Calculated properties

Within MACE-MPA-0 (machine-learned potential), GeSiO4 (P-421m) is found to have an atomic volume of 9 Å3/atom.
ZrNiSi₂ (Pmn2₁, No. 31) was studied in LDA, where its atomic volume equals 14 Å3/atom.